- Sr4SnN4 (strontium tin nitride) (space group P-1): HSE06 theoretical minimum direct band gap 1.74 eV, bandgap calculated with spin–orbit coupling (SOC) 1.65 eV
- BiI2LaO2 (space group Pmma): DD-r²SCANH with spin-orbit coupling DD-r²SCANH direct–fundamental gap difference Eg,dir − Eg 0.00 eV